First-principles data

At the r²SCAN+rVV10 level, a free-standing (001) film of 6 cation layers cut from tetragonal (P42/nmc) Hf0.5Zr0.5O2 (indexed on a 3.6 × 3.6 × 5.2 Å cell, Hf and Zr in alternate planes, in-plane lattice relaxed, with areas as cut, bare) (remark: not checked against measurements; the film left that phase as it relaxed, and what it became depends on the search) shows a higher principal in-plane strain from the bulk's lattice (positive if tensile) of 8.10 %.